Calculated properties

Ba<sub>5</sub>Sr<sub>2</sub>Ca<sub>5</sub> (C2/m, #12), lanthanum substituting for strontium, on 1 of 6 sublattice sites / HSE06 / density of states within about 0.4 eV of the Fermi level 1.241 states/eV per atom